We ran rev-vdW-DF2//r2SCAN+rVV10 on the reaction Mo(NtBu)2(NMe2)2 → Mo(NtBu)(NMe2)2* + NtBu* (Mo(NtBu)2(NMe2)2 = bis(tert-butylimido)bis(dimethylamido)molybdenum) at a full inhibitor layer of butanethiol (bound by BuSH → C4H9* + S* + ½ H2; 2.7 per nm²) on clean (110) surface of tungsten (simulation cell cross-section 1.48 nm²) (remark: not checked against measurements; from a constrained structure, not a true saddle; the inhibitors move aside, over an unknown barrier) and found that its transition-state energy (relative to the separated reactants) is 1.67 eV, its activation barrier (from the adsorbed state) is 2.41 eV and its shift of the transition-state energy by the inhibitor (inhibited less uninhibited surface, each at its best site) is 6.13 eV. We ran ωB97M-V/SMD//B3LYP-D4 with no outer waters and a literature proton hydration energy on the addition of H2O to [Si(C2H4NO2)(OH)4]⁻ with loss of H⁺ to form [Si(C2H4NO2)(OH)5]²⁻ in aqueous media (ligand, in any protonation state: glycinate) (remark: this method missed its lab check; the method's mean absolute error on like measurements is 4.1 log units) and found that its pKa at 25 °C is 21.6 and its standard Gibbs energy of reaction at 25 °C is 123.2 kJ/mol.